First-principles data

Mg₅ZnS₆ in P31m
functional: DFT-PBE
remark: doubtful: it includes the strain energy of another functional's geometry
mixing energy relative to ZnS and MgS in the P63mc structure: 4.374 meV atom⁻¹

ordered Mg₀.₅Zn₀.₅S in Pmc2₁
functional: DFT-PBE
mixing energy relative to ZnS and MgS in the P63mc structure: 10.01 meV atom⁻¹